First-principles data

orthorhombic CdZnAg₄Cu₆ (space group Amm2, No. 38) was studied in r²SCAN (remark: doubtful: the cell and its end members may not have kept one structure), where its energy of mixing from Cu3Ag2Zn and Cu3Ag2Cd in the Cmmm structure equals 6.639 meV/atom.